Simulation summary

Within HSE06, PdIn31Te16Se32 (P1) is found to have a calculated electronic band gap of 1.02 eV.
HfCuGe (I4/mmm, #139) was studied in r²SCAN, where its magnetic moment per atom equals 0.00 μB/atom.
Within r2SCAN+rVV10, HfSi6Te8 (R-3, #148) is found to have a magnetic moment per atom of 0.00 μB/atom.
A (001)-oriented surface of Hg2GeTe4 (I-4, #82) was studied in r²SCAN (remark: may be polar), where its surface energy equals 0.43 J/m^2.
Li7NbO6 (R3, #146) was studied in r²SCAN, where its rigidity modulus equals 62 GPa and its Young modulus equals 156 GPa.
Cu2HgSiSeS3 (Cm, #8) was studied in HSE06, where its calculated electronic band gap equals 1.46 eV.
Al2BiP (I-42d, #122) was studied in r²SCAN, where its bulk modulus B equals 64 GPa.
HfPtGa (P-62c, #190) was studied in a learned potential, on slabs that it relaxed and DFT didn't, where its ⟨γ⟩_Wulff (MLIP-relaxed slabs, not DFT-relaxed) equals 2.20 J/m^2, its surface area share of the dominant form in the equilibrium morphology (slabs relaxed by ML potential, not DFT) equals 45 %, its Wulff shape flatness (MLIP-relaxed slabs, no DFT relaxation) equals 1.12, its equilibrium crystal shape (ECS) elongation from MLFF-relaxed slabs without DFT relaxation equals 1 and its ECS sphericity from MLFF-relaxed slabs without DFT relaxation equals 0.97.
ZB GaAs (against: water) was studied in G₀W₀@r2SCAN, where its calculated E_g^G₀W₀ equals 1.44 eV. When GaAs (F-43m) is measured, the band gap is 1.5 eV (zincblende).
Within r2SCAN+rVV10, α-Tl (NM calculation) is found to have a formation energy from the elements of 0.00 eV/atom.
A (11-23)-oriented surface of corundum-type Ti2O3 (R-3c, #167) was studied in r2SCAN+rVV10, where its work function equals 3.01 eV. Measurements on Ti2O3 (R-3c) find a work function of 3.9 eV (single crystal, (10-12) face, UHV cleaved).
ZrRhSi (Pnma, #62) was studied in r²SCAN, where its average volume per atom equals 16.0 Å³ per atom.
Within r²SCAN, Co3H (P63/mmc, #194) is found to have a maximum magnetic moment on an individual atom of 2.00 Bohr magnetons, a magnetization of 1.74 T, a spin polarization ratio at the Fermi energy (absolute value) of 59 % and a min(E_non-FM) − E_FM of 147 meV per magnetic atom.
Within r²SCAN, RuRh16Pt7 (Cm, #8) is found to have a formation energy from the elements of -0.02 eV/atom.
Y12Sn5S28 (P1) was studied in HSE06, where its calculated SOC-corrected band gap equals 2.47 eV.
Within r²SCAN, Ru3Rh4 (I4/mmm, #139) is found to have a bulk modulus B of 304 GPa.